Calculated properties

Task: estimate the r2SCAN+SOC result for Na2AcBiSe4 [P2/m].
Answer: computed largest energy gap near the Fermi level 1.394 eV and computed E_gap (HOMO-LUMO) 1.394 eV

Task: estimate the HSE06 result for a neutral O vacancy (V_O) (site 3 of 3) in CaMg3O4 [Pmmm, orthorhombic] (32-atom cell).
Answer: computed largest energy gap near the Fermi level 3.106 eV and computed E_gap (HOMO-LUMO) 3.090 eV